DFT results

When a surface Ga atom (bonded to 3 N, and to Cl of the adsorbate; 0.1 Å below the adsorbate-free surface's top heavy atom; Ga-N 1.89 to 1.99 Å, Ga-adsorbate Cl 2.25 Å; one of 2 alike) beside intact adsorbed TaCl5 on clean GaN(10-10) surface (coverage 1.01 × 10¹⁴ cm⁻²) is calculated with PBEsol ΔSCF on r2SCAN+rVV10 geometries (remark: its lab check passed, but had no case like this; partly dissociated, with a bond stretched by over 18%; its calibration, in a metal, may not carry over), the BE(Ga 2p3/2) relative to E<sub>vac</sub> of the surface prior to adsorption (single-line experimental calibration) is 1122.36 eV.
We ran r2SCAN ΔSCF on r2SCAN+rVV10 geometries on a surface Ga atom (bonded to 5 O, and to O of the adsorbate; 1.8 Å below the adsorbate-free surface's top heavy atom) beside the adsorbed product of the step O-GaEt2* + H2O → O-GaEt(OH)* + C2H6 (earlier: GaEt3 binds at O-H and loses Et as C2H6) on hydroxylated (010) face of beta-Ga<sub>2</sub>O<sub>3</sub> bearing 5.8 terminal and 5.8 bridging OH groups per square nanometer (coverage 0.73 × 10¹⁴ cm⁻²) (remark: its lab check passed, but had no case like this; its calibration, in a metal, may not carry over; the product may have lower forms) and found that its BE(Ga 2p3/2) relative to E<sub>vac</sub> of the surface prior to adsorption (single-line experimental calibration) is 1122.30 eV.